Calculated properties

At the PBE0-D3(BJ) on r2SCAN+rVV10 geometries level, the reaction Si-O + NH3 → Si-NH2 + H-O of one molecule with one Si-O bond in amorphous Zn2SiO4 network (one scissile bond (1.63 Å, chosen for a low TS), attacked Si center bound to 4 O, leaving-group O to 1 Si and 2 Zn at 112° and 141° to the scissile bond) (remark: not checked against measurements; a learned potential made the glass; other bonds change too; the search is unsure in glasses with a metal; includes a lasting rearrangement of the glass) shows a ΔE(free molecule + empty glass → pre-reaction complex) of -1.00 eV.
At the r2SCAN on r2SCAN+rVV10 geometries level, the reaction Si-O + HBr → Si-Br + H-O of one molecule with one Si-O bond in amorphous HfSiO4 network (for one representative 1.62 Å Si–O bond, attacked Si coordinated by 4 O, leaving O by 2 Si, Si–O–Si angle 138°) (remark: not checked against measurements; a learned potential made the glass; the search is unsure in glasses with a metal) shows a ΔE(free molecule + empty glass → pre-reaction complex) of 0.58 eV.
According to r2SCAN+rVV10, the reaction Si-N + HCl → Si-Cl + H-N of one molecule with one Si-N bond in Si52N56H16 model of Si-rich a-SiN:H with 13% hydrogen content (at one 1.76 Å bond picked for a low product, with the attacked Si bonded to 1 H, 2 N and 1 Si, and the leaving N to 3 Si at angles of 119° and 125° to the bond) (remark: not checked against measurements; the glass is a bond-switching model) has a ΔE(free molecule + empty glass → pre-reaction complex) of -0.38 eV.
According to r2SCAN on r2SCAN+rVV10 geometries, the reaction Si-O + HCl → Si-Cl + H-O of one molecule with one Si-O bond in amorphous Hf2Si2O5N2 (at one 1.6 Å bond picked for a low transition state and for a low product, with the attacked Si bonded to 3 O and 1 N, and the leaving O to 1 Si and 1 Hf at an angle of 137° to the bond) (remark: not checked against measurements; a learned potential made the glass; the search is unsure in glasses with a metal) has a ΔE(free molecule + empty glass → pre-reaction complex) of 0.50 eV.
At the PBE0-D3(BJ) on r2SCAN+rVV10 geometries level, the reaction Si-H + NH3 → Si-NH2 + H2 of one molecule with one Si-H bond in a-Si:H with 10 at.% H (H12Si108 model) (reacting bond 1.5 Å long, chosen for a low transition-state energy, attacked atom Si bonded to H (1.50 Å) and three Si (2.35, 2.36, 2.38 Å), leaving atom H bonded to 1 Si) (remark: not checked against measurements; a learned potential made the glass; other bonds change too; some cells of the glass have a lower form) shows a ΔE(free molecule + empty glass → pre-reaction complex) of -1.35 eV.
According to r2SCAN+rVV10, the reaction Si-CH3 + HBr → Si-Br + CH4 of one molecule with one Si-CH3 bond in hydrogenated amorphous silicon carbide (SiC:H) with 42% H (modelled as Si40C44H60) (at one 1.89 Å bond picked as typical, with the attacked Si bonded to 4 C, and the leaving C to 3 H and 1 Si at angles of 111°, 111° and 112° to the bond) (remark: not checked against measurements; the glass is a bond-switching model) has a ΔE(free molecule + empty glass → pre-reaction complex) of 0.80 eV.
At the r2SCAN+rVV10 level, the reaction Si-O + H2O → Si-OH + H-O of one molecule with one Si-O bond in amorphous TiSi2O6 network (single site chosen for a low-energy product: bond length 1.64 Å, Si under attack bound to 4 O, departing O bound to 1 Si and 1 Ti with a bond angle of 140°) (remark: not checked against measurements; a learned potential made the glass; other bonds change too; the search is unsure in glasses with a metal) shows a ΔE(free molecule + empty glass → pre-reaction complex) of -1.08 eV.
At the rev-vdW-DF2 on r2SCAN+rVV10 geometries level, the reaction Se-Se + H2 → Se-H + H-Se of one molecule with one Se-Se bond in amorphous GeSe2 network (at one typical 2.34 Å bond, attacked Se bonded to 1 Se and 1 Ge, leaving Se bonded to 1 Se and 1 Ge at 102° to the bond) (remark: not checked against measurements; a learned potential made the glass) shows a ΔE(free molecule + empty glass → pre-reaction complex) of 0.16 eV.